polar orthorhombic (Pca21) Hf0.5Zr0.5O2 with Ti on 12.5% of the cation sites, (001) film at 0% biaxial strain, one quasi-random Hf14Zr14Ti4O64 cell by PBEsol (remark: not checked against measurements) => mean static permittivity (at fixed strain) 29.2, static permittivity normal to the film (at fixed strain) 30.9, mean optical permittivity 5.61, static permittivity along the long axis a (at fixed strain) 24.5, static permittivity along b (at fixed strain) 32.2, static permittivity along the polar axis c (at fixed strain) 30.9
monoclinic P21/c HfO2 co-doped with Y (6.25%) and Ta (6.25%) on the cation sublattice, εxx = εyy = +2% referred to the polar phase's (001) plane, this phase's own lowest-energy orientation, one SQS realization, Hf28Y2Ta2O64 by LDA (remark: not checked against measurements) => mean static permittivity (at fixed strain) 17.9, static permittivity normal to the film (at fixed strain, with its long axis in the film's plane and its twofold axis in the film's plane) 20.6, mean optical permittivity 4.99, lowest principal static permittivity (at fixed strain) 14.8, middle principal static permittivity (at fixed strain) 18.1, highest principal static permittivity (at fixed strain) 20.6
scandium-doped Hf0.25Zr0.75O2, monoclinic P21/c polymorph, 6.25% cation-site substitution, 1.56% of O sites vacant as compensation, fully relaxed, single Zr23Hf7Sc2O63 SQS by HSE06 => mean static permittivity (at fixed strain) 18.5, lowest principal static permittivity (at fixed strain) 15.8, middle principal static permittivity (at fixed strain) 19.1, highest principal static permittivity (at fixed strain) 20.5
cobalt-doped ZrO2, monoclinic P21/c polymorph, 6.25% cation-site substitution, 3.12% of O sites vacant as compensation, fully relaxed, single Zr30Co2O62 SQS by PBEsol => mean static permittivity (at fixed strain) 20.2, lowest principal static permittivity (at fixed strain) 17.0, middle principal static permittivity (at fixed strain) 21.2, highest principal static permittivity (at fixed strain) 22.4